First-principles data

## gaseous IrCl2Br, name: bromodichloroiridium
G0W0@ωB97X-D3(BJ)//ωB97X-D3(BJ) results
remark: not checked against measurements
IE of occupied level 1, numbered from the top with degenerate levels merged: 9.4 eV
IE of occupied level 2, numbered from the top with degenerate levels merged: 9.8 eV
IE of occupied level 3, numbered from the top with degenerate levels merged: 9.9 eV
IE of occupied level 4, numbered from the top with degenerate levels merged: 10.3 eV
IE of occupied level 5, numbered from the top with degenerate levels merged: 10.5 eV
IE of occupied level 6, numbered from the top with degenerate levels merged: 10.9 eV

## gaseous Sb(NMe2)2, name: bis(dimethylamido)antimony
G0W0@ωB97X-D3(BJ)//ωB97X-D3(BJ) results
remark: not checked against measurements
IE of occupied level 1, numbered from the top with degenerate levels merged: 6.6 eV
IE of occupied level 2, numbered from the top with degenerate levels merged: 7.8 eV
IE of occupied level 3, numbered from the top with degenerate levels merged: 8.2 eV
IE of occupied level 4, numbered from the top with degenerate levels merged: 8.8 eV
IE of occupied level 5, numbered from the top with degenerate levels merged: 9.4 eV
IE of occupied level 6, numbered from the top with degenerate levels merged: 10.2 eV

## gaseous BOI, name: iodooxoboron
G0W0@ωB97X-D3(BJ)//ωB97X-D3(BJ) results
IE of occupied level 1, numbered from the top with degenerate levels merged: 11.3 eV
IE of occupied level 2, numbered from the top with degenerate levels merged: 13.5 eV
IE of occupied level 3, numbered from the top with degenerate levels merged: 14.4 eV
IE of occupied level 4, numbered from the top with degenerate levels merged: 15.6 eV

## gaseous Te(NHMe)2, name: bis(methylamido)tellurium
G0W0@ωB97X-D3(BJ)//ωB97X-D3(BJ) results
IE of occupied level 1, numbered from the top with degenerate levels merged: 8.0 eV

## gaseous BO, name: boron monoxide
G0W0@ωB97X-D3(BJ)//ωB97X-D3(BJ) results
remark: not checked against measurements
IE of occupied level 1, numbered from the top with degenerate levels merged: 13.2 eV
IE of occupied level 2, numbered from the top with degenerate levels merged: 13.9 eV
IE of occupied level 3, numbered from the top with degenerate levels merged: 15.7 eV
IE of occupied level 4, numbered from the top with degenerate levels merged: 16.1 eV
IE of occupied level 5, numbered from the top with degenerate levels merged: 31.2 eV

## gaseous CHCl=CHCl, name: (Z)-1,2-dichloroethylene
G0W0@ωB97X-D3(BJ)//ωB97X-D3(BJ) results
IE of occupied level 1, numbered from the top with degenerate levels merged: 9.9 eV
IE of occupied level 2, numbered from the top with degenerate levels merged: 11.8 eV
IE of occupied level 3, numbered from the top with degenerate levels merged: 12.1 eV
IE of occupied level 4, numbered from the top with degenerate levels merged: 12.6 eV
IE of occupied level 5, numbered from the top with degenerate levels merged: 14.0 eV
IE of occupied level 6, numbered from the top with degenerate levels merged: 14.3 eV

## gaseous MoCl4, name: molybdenum tetrachloride
G0W0@ωB97X-D3(BJ)//ωB97X-D3(BJ) results
remark: not checked against measurements
IE of occupied level 1, numbered from the top with degenerate levels merged: 9.2 eV
IE of occupied level 2, numbered from the top with degenerate levels merged: 11.9 eV
IE of occupied level 3, numbered from the top with degenerate levels merged: 12.2 eV
IE of occupied level 4, numbered from the top with degenerate levels merged: 12.9 eV
IE of occupied level 5, numbered from the top with degenerate levels merged: 13.3 eV
IE of occupied level 6, numbered from the top with degenerate levels merged: 14.0 eV

## gaseous MgCl, name: magnesium monochloride
G0W0@ωB97X-D3(BJ)//ωB97X-D3(BJ) results
remark: not checked against measurements
IE of occupied level 1, numbered from the top with degenerate levels merged: 8.0 eV
IE of occupied level 2, numbered from the top with degenerate levels merged: 11.1 eV
IE of occupied level 3, numbered from the top with degenerate levels merged: 12.0 eV
IE of occupied level 4, numbered from the top with degenerate levels merged: 12.4 eV
IE of occupied level 5, numbered from the top with degenerate levels merged: 23.6 eV

## gaseous SiH3I, name: iodosilane
G0W0@ωB97X-D3(BJ)//ωB97X-D3(BJ) results
IE of occupied level 1, numbered from the top with degenerate levels merged: 10.1 eV
IE of occupied level 2, numbered from the top with degenerate levels merged: 12.0 eV
IE of occupied level 3, numbered from the top with degenerate levels merged: 13.4 eV
IE of occupied level 4, numbered from the top with degenerate levels merged: 18.2 eV

## gaseous CF4, name: carbon tetrafluoride
G0W0@ωB97X-D3(BJ)//ωB97X-D3(BJ) results
IE of occupied level 1, numbered from the top with degenerate levels merged: 16.4 eV
IE of occupied level 2, numbered from the top with degenerate levels merged: 17.5 eV
IE of occupied level 3, numbered from the top with degenerate levels merged: 18.4 eV

## gaseous MoO(OMe)2, name: dimethoxooxomolybdenum
G0W0@ωB97X-D3(BJ)//ωB97X-D3(BJ) results
remark: not checked against measurements; a ground state's spin is unsure
IE of occupied level 1, numbered from the top with degenerate levels merged: 7.3 eV
IE of occupied level 2, numbered from the top with degenerate levels merged: 11.1 eV
IE of occupied level 3, numbered from the top with degenerate levels merged: 12.0 eV
IE of occupied level 4, numbered from the top with degenerate levels merged: 12.6 eV
IE of occupied level 5, numbered from the top with degenerate levels merged: 13.3 eV
IE of occupied level 6, numbered from the top with degenerate levels merged: 16.0 eV

## gaseous ZnMe(dmae), name: (2-dimethylaminoethoxo)(methyl)zinc
G0W0@ωB97X-D3(BJ)//ωB97X-D3(BJ) results
IE of occupied level 1, numbered from the top with degenerate levels merged: 9.0 eV

## gaseous HfCp2H, name: bis(cyclopentadienyl)hydridohafnium
G0W0@ωB97X-D3(BJ)//ωB97X-D3(BJ) results
remark: not checked against measurements
IE of occupied level 1, numbered from the top with degenerate levels merged: 5.6 eV
IE of occupied level 2, numbered from the top with degenerate levels merged: 9.0 eV
IE of occupied level 3, numbered from the top with degenerate levels merged: 9.2 eV
IE of occupied level 4, numbered from the top with degenerate levels merged: 9.3 eV
IE of occupied level 5, numbered from the top with degenerate levels merged: 12.8 eV
IE of occupied level 6, numbered from the top with degenerate levels merged: 13.2 eV

## gaseous ScEt3, name: triethylscandium
G0W0@ωB97X-D3(BJ)//ωB97X-D3(BJ) results
remark: not checked against measurements
IE of occupied level 1, numbered from the top with degenerate levels merged: 8.0 eV
IE of occupied level 2, numbered from the top with degenerate levels merged: 8.6 eV
IE of occupied level 3, numbered from the top with degenerate levels merged: 12.3 eV
IE of occupied level 4, numbered from the top with degenerate levels merged: 12.8 eV
IE of occupied level 5, numbered from the top with degenerate levels merged: 13.0 eV
IE of occupied level 6, numbered from the top with degenerate levels merged: 14.6 eV

## gaseous SeH(NEt2), name: (diethylamido)hydridoselenium
G0W0@ωB97X-D3(BJ)//ωB97X-D3(BJ) results
IE of occupied level 1, numbered from the top with degenerate levels merged: 8.9 eV
IE of occupied level 2, numbered from the top with degenerate levels merged: 9.1 eV
IE of occupied level 3, numbered from the top with degenerate levels merged: 11.5 eV
IE of occupied level 4, numbered from the top with degenerate levels merged: 12.4 eV
IE of occupied level 5, numbered from the top with degenerate levels merged: 12.5 eV
IE of occupied level 6, numbered from the top with degenerate levels merged: 13.2 eV

## gaseous SbMe2, name: dimethylantimony
G0W0@ωB97X-D3(BJ)//ωB97X-D3(BJ) results
remark: not checked against measurements
IE of occupied level 1, numbered from the top with degenerate levels merged: 7.7 eV
IE of occupied level 2, numbered from the top with degenerate levels merged: 9.1 eV
IE of occupied level 3, numbered from the top with degenerate levels merged: 9.5 eV
IE of occupied level 4, numbered from the top with degenerate levels merged: 10.7 eV
IE of occupied level 5, numbered from the top with degenerate levels merged: 14.0 eV
IE of occupied level 6, numbered from the top with degenerate levels merged: 14.5 eV

## gaseous Ti(NEt2), name: (diethylamido)titanium
G0W0@ωB97X-D3(BJ)//ωB97X-D3(BJ) results
remark: not checked against measurements; a ground state's spin is unsure
IE of occupied level 1, numbered from the top with degenerate levels merged: 6.0 eV
IE of occupied level 2, numbered from the top with degenerate levels merged: 6.4 eV
IE of occupied level 3, numbered from the top with degenerate levels merged: 6.8 eV
IE of occupied level 4, numbered from the top with degenerate levels merged: 7.8 eV
IE of occupied level 5, numbered from the top with degenerate levels merged: 10.6 eV
IE of occupied level 6, numbered from the top with degenerate levels merged: 11.9 eV

## gaseous GeEtCl, name: chloro(ethyl)germanium
G0W0@ωB97X-D3(BJ)//ωB97X-D3(BJ) results
IE of occupied level 1, numbered from the top with degenerate levels merged: 9.0 eV
IE of occupied level 2, numbered from the top with degenerate levels merged: 11.5 eV
IE of occupied level 3, numbered from the top with degenerate levels merged: 11.9 eV
IE of occupied level 4, numbered from the top with degenerate levels merged: 13.0 eV
IE of occupied level 5, numbered from the top with degenerate levels merged: 13.5 eV
IE of occupied level 6, numbered from the top with degenerate levels merged: 14.7 eV

## gaseous WMe5, name: pentamethyltungsten
G0W0@ωB97X-D3(BJ)//ωB97X-D3(BJ) results
remark: not checked against measurements
IE of occupied level 1, numbered from the top with degenerate levels merged: 6.7 eV
IE of occupied level 2, numbered from the top with degenerate levels merged: 9.4 eV
IE of occupied level 3, numbered from the top with degenerate levels merged: 10.1 eV
IE of occupied level 4, numbered from the top with degenerate levels merged: 10.7 eV
IE of occupied level 5, numbered from the top with degenerate levels merged: 11.7 eV
IE of occupied level 6, numbered from the top with degenerate levels merged: 12.4 eV

## gaseous MgMeCl, name: chloro(methyl)magnesium
G0W0@ωB97X-D3(BJ)//ωB97X-D3(BJ) results
IE of occupied level 1, numbered from the top with degenerate levels merged: 10.1 eV

## gaseous SnCl3(NH2), name: amidotrichlorotin
G0W0@ωB97X-D3(BJ)//ωB97X-D3(BJ) results
IE of occupied level 1, numbered from the top with degenerate levels merged: 11.0 eV

## gaseous Zn(NH2)2, name: diamidozinc
G0W0@ωB97X-D3(BJ)//ωB97X-D3(BJ) results
IE of occupied level 1, numbered from the top with degenerate levels merged: 9.3 eV

## gaseous Te(iPr)2, name: diisopropyltellurium
G0W0@ωB97X-D3(BJ)//ωB97X-D3(BJ) results
IE of occupied level 1, numbered from the top with degenerate levels merged: 7.5 eV

## gaseous HfCl2(OMe), name: dichloro(methoxo)hafnium
G0W0@ωB97X-D3(BJ)//ωB97X-D3(BJ) results
remark: not checked against measurements
IE of occupied level 1, numbered from the top with degenerate levels merged: 7.4 eV
IE of occupied level 2, numbered from the top with degenerate levels merged: 11.5 eV
IE of occupied level 3, numbered from the top with degenerate levels merged: 11.7 eV
IE of occupied level 4, numbered from the top with degenerate levels merged: 11.7 eV
IE of occupied level 5, numbered from the top with degenerate levels merged: 12.0 eV
IE of occupied level 6, numbered from the top with degenerate levels merged: 12.1 eV

## gaseous GaF3(OMe2), name: (dimethyl ether)trifluorogallium
G0W0@ωB97X-D3(BJ)//ωB97X-D3(BJ) results
IE of occupied level 1, numbered from the top with degenerate levels merged: 12.7 eV

## gaseous Ti(CH2SiMe3)Cl3, name: trichloro(trimethylsilylmethyl)titanium
G0W0@ωB97X-D3(BJ)//ωB97X-D3(BJ) results
remark: not checked against measurements
IE of occupied level 1, numbered from the top with degenerate levels merged: 10.3 eV
IE of occupied level 2, numbered from the top with degenerate levels merged: 11.1 eV
IE of occupied level 3, numbered from the top with degenerate levels merged: 11.5 eV
IE of occupied level 4, numbered from the top with degenerate levels merged: 11.7 eV
IE of occupied level 5, numbered from the top with degenerate levels merged: 11.9 eV
IE of occupied level 6, numbered from the top with degenerate levels merged: 12.1 eV

## gaseous RhCl(CO)3, name: tricarbonylchlororhodium
G0W0@ωB97X-D3(BJ)//ωB97X-D3(BJ) results
remark: not checked against measurements
IE of occupied level 1, numbered from the top with degenerate levels merged: 9.2 eV
IE of occupied level 2, numbered from the top with degenerate levels merged: 9.5 eV
IE of occupied level 3, numbered from the top with degenerate levels merged: 9.9 eV
IE of occupied level 4, numbered from the top with degenerate levels merged: 10.4 eV
IE of occupied level 5, numbered from the top with degenerate levels merged: 11.2 eV
IE of occupied level 6, numbered from the top with degenerate levels merged: 11.6 eV

## gaseous HfCl3(StBu), name: (tert-butanethiolato)trichlorohafnium
G0W0@ωB97X-D3(BJ)//ωB97X-D3(BJ) results
remark: not checked against measurements
IE of occupied level 1, numbered from the top with degenerate levels merged: 9.6 eV
IE of occupied level 2, numbered from the top with degenerate levels merged: 10.4 eV
IE of occupied level 3, numbered from the top with degenerate levels merged: 11.7 eV
IE of occupied level 4, numbered from the top with degenerate levels merged: 11.9 eV
IE of occupied level 5, numbered from the top with degenerate levels merged: 12.1 eV
IE of occupied level 6, numbered from the top with degenerate levels merged: 12.5 eV

## gaseous Ta(NEt)I3, name: (ethylimido)triiodotantalum
G0W0@ωB97X-D3(BJ)//ωB97X-D3(BJ) results
remark: not checked against measurements
IE of occupied level 1, numbered from the top with degenerate levels merged: 9.3 eV
IE of occupied level 2, numbered from the top with degenerate levels merged: 9.6 eV
IE of occupied level 3, numbered from the top with degenerate levels merged: 10.4 eV
IE of occupied level 4, numbered from the top with degenerate levels merged: 10.5 eV
IE of occupied level 5, numbered from the top with degenerate levels merged: 11.0 eV
IE of occupied level 6, numbered from the top with degenerate levels merged: 11.3 eV

## gaseous HfClBr, name: bromochlorohafnium
G0W0@ωB97X-D3(BJ)//ωB97X-D3(BJ) results
remark: not checked against measurements; spin-contaminated
IE of occupied level 1, numbered from the top with degenerate levels merged: 7.9 eV
IE of occupied level 2, numbered from the top with degenerate levels merged: 11.3 eV
IE of occupied level 3, numbered from the top with degenerate levels merged: 11.8 eV
IE of occupied level 4, numbered from the top with degenerate levels merged: 12.4 eV
IE of occupied level 5, numbered from the top with degenerate levels merged: 13.7 eV
IE of occupied level 6, numbered from the top with degenerate levels merged: 23.6 eV

## gaseous Hf(NMe2)2(OMe), name: bis(dimethylamido)(methoxo)hafnium
G0W0@ωB97X-D3(BJ)//ωB97X-D3(BJ) results
remark: not checked against measurements
IE of occupied level 1, numbered from the top with degenerate levels merged: 5.7 eV
IE of occupied level 2, numbered from the top with degenerate levels merged: 8.2 eV
IE of occupied level 3, numbered from the top with degenerate levels merged: 8.5 eV
IE of occupied level 4, numbered from the top with degenerate levels merged: 10.2 eV
IE of occupied level 5, numbered from the top with degenerate levels merged: 10.6 eV
IE of occupied level 6, numbered from the top with degenerate levels merged: 11.3 eV

## gaseous SnCl2, name: tin dichloride
G0W0@ωB97X-D3(BJ)//ωB97X-D3(BJ) results
IE of occupied level 1, numbered from the top with degenerate levels merged: 10.3 eV